Simulation summary

r2SCAN predicts that ordered AlP₀.₂₅As₀.₇₅ in I4̄2m, No. 121 has an enthalpy of formation of -0.66 eV/atom. MACE-MPA-0 (machine-learned potential) predicts that YAuO2 in R-3m has an enthalpy of formation of -2.36 eV/atom.